Simulation summary

r²SCAN gives Pt in place of Ni at the interface of NiGe(001) on Ge(001) (1.03×10¹⁴ per cm²) (remark: the contact is strongly strained; an idealized interface; this method failed its lab check) an energy relative to the main interface site (in place of Ge, in the interior of Ge) of 1.69 eV, an energy relative to the main interface site (in place of Ni, in the fourth atomic layer of NiGe) of 0.00 eV, an energy relative to the main interface site (in place of Ni, in the fifth atomic layer of NiGe) of 0.08 eV and an energy relative to the main interface site (in place of Ni, in the interior of NiGe) of 0.18 eV.
HSE06 + spin-orbit coupling gives the Mg0.875Cd0.125Se/indium phosphide heterojunction, strained to InP (110) a hole barrier from the first layer into the second of -1.174 eV, a calculated first layer's gap of 3.155 eV and a calculated second layer's gap of 1.384 eV.